First-principles data

| Crystal | Symmetry | System | Theory | Remark | Result |
|---|---|---|---|---|---|
| orthorhombic TaGeSi | Fdd2 | +1.5% uniaxial strain along [100], other dimensions held | PET-OMat-S (machine-learned potential) | - | energy relative to the unstrained cell 2.885 meV/atom; uniaxial stress, positive in tension 3.873 GPa |
| orthorhombic Co7Cu3 | Amm2 | -2% uniaxial strain along [010] | MEAM (force field) | - | energy relative to the unstrained cell 3.279 meV/atom; uniaxial stress, positive in tension -4.681 GPa |
| tetragonal ThFe4Al8 | I4/mmm | +0.75% uniaxial strain along [110] | MACE-MPA-0 (machine-learned potential) | - | energy relative to the unstrained cell 0.418 meV/atom; uniaxial stress, positive in tension 1.193 GPa |
| hexagonal ordered Ta0.5Nb0.5C | P-6 | +3% biaxial strain in the (0001) plane, other dimensions held | SevenNet-0 (machine-learned potential) | - | energy relative to the unstrained cell 41.18 meV/atom; mean in-plane stress, positive in tension 16.74 GPa |
| tetragonal ordered W0.75Mo0.25O3 | P4/mmm | -1.2% biaxial strain in the (110) plane | SevenNet-0 (machine-learned potential) | - | energy relative to the unstrained cell 5.252 meV/atom; mean in-plane stress, positive in tension -4.973 GPa |
| cubic LaTiO3 | Pm-3m | -2.4% biaxial strain in the (001) plane | r2SCAN+rVV10 | doubtful | energy relative to the unstrained cell 16.93 meV/atom |
| orthorhombic HfTa2W2C5 | Imm2 | +2.4% uniaxial strain along [010] | SevenNet-l3i5 (machine-learned potential) | - | energy relative to the unstrained cell 8.996 meV/atom; uniaxial stress, positive in tension 10.29 GPa |
| orthorhombic TiGeO4 | Cmmm | -0.5% biaxial strain in the (010) plane | PBEsol | - | energy relative to the unstrained cell 1.189 meV/atom; mean in-plane stress, positive in tension -3.338 GPa |